B4MoNbW2 [Amm2, #38] by r2SCAN+D3(BJ) => ΔEf -0.6 eV per atom
Ga4CO4 [Cmc21] by vdW-DF2 => ΔEf -1.5 eV per atom
W2MoS5Se [Cm] by r2SCAN+D3(BJ) => ΔEf -1.0 eV per atom
Ca2O5RbTa [Immm, #71] by DFT (LDA) (remark: doubtful: it includes the strain energy of another functional's geometry) => ΔEf -3.2 eV per atom
Mo5Ru3 [Cmmm] by optB88-vdW => ΔEf 0.2 eV per atom
ClKO4 [I-42m, #121] by DFT-r2SCAN => ΔEf -0.7 eV per atom; vs measured: ClKO4 (Pnma): formation enthalpy -433 kJ/mol (298 K)
BIn3N3P [Amm2, #38] by r2SCAN+rVV10 => ΔEf -0.2 eV per atom
Au2ZnGeS3Te [Cm] by DFT-HSE06 => ΔEf -0.2 eV per atom
AsAu3S4 [Pmn2_1, #31] by DFT (LDA) (remark: doubtful: it includes the strain energy of another functional's geometry) => ΔEf 0.0 eV per atom
AuSi [Immm, #71] by AM05 => ΔEf 0.1 eV per atom
AlAu2CaGa [I-4m2, #119] by PBEsol+D3(BJ) => ΔEf -0.6 eV per atom
ordered AlAs0.5Sb0.5 [P-4m2, #115] by DFT-PBEsol => ΔEf -0.2 eV per atom
LaMg2P3Zn [P6_3/mmc, #194] by r2SCAN+SOC => ΔEf -1.0 eV per atom
AsBa2Cl2SbSr2 [P2/m, #10] by r2SCAN+D3(BJ)-ATM => ΔEf -1.9 eV per atom
ordered ZnS0.5Se0.25Te0.25 [R3m, #160] by PET-MAD-S 1.6 (machine-learned potential) => ΔEf -0.8 eV per atom
Cu2PtZr [P4/mmm, #123] by OFR2 => ΔEf -0.3 eV per atom
Br3Cs2CuFr2 [Cmmm, #65] by PET-MAD-S 1.6+D3(BJ) (machine-learned potential) => ΔEf -1.4 eV per atom
TiFeCo3Au [R3m] by TM (remark: doubtful: it includes the strain energy of another functional's geometry) => ΔEf -0.2 eV per atom
B2Al2NAsP2 [C2] by SCAN (remark: doubtful: it includes the strain energy of another functional's geometry) => ΔEf -0.4 eV per atom
NaSe2Tl [P-6m2, #187] by DFT-r2SCAN => ΔEf -0.7 eV per atom
N3Y2Zr [I4/mmm, #139] by DFT-HSE06 => ΔEf -1.8 eV per atom
C4Ti4V [I4/m, #87] by optB88-vdW (remark: doubtful: it includes the strain energy of another functional's geometry) => ΔEf -0.8 eV per atom
N3NbRuTa [Amm2, #38] by DFT-r2SCAN => ΔEf -0.7 eV per atom
AsBeCs [P-6m2, #187] by MS2 => ΔEf -0.4 eV per atom